Calculated properties

When monoclinic Gd2MoO6 is calculated with r2SCAN, the ρ is 7.06 g/cc, the ΔE vs. competing phases is -51 meV per atom and the cohesive energy Ec is 6.56 eV/atom.
When BaS7 (C2) (element: Ba) is calculated with r2SCAN, harmonic, the r2SCAN rms vibrational amplitude of Ba per Cartesian direction at 298 K is 0.166 Å.
When Ca3LaRh4 (R-3m) is calculated with MS2, the mean atomic volume is 20.1 Å³ per atom.
We ran r2SCAN on the (013) face of orthorhombic molybdenum carbide Mo3C2 (Fddd) and found that its work function Φ is 4.27 eV.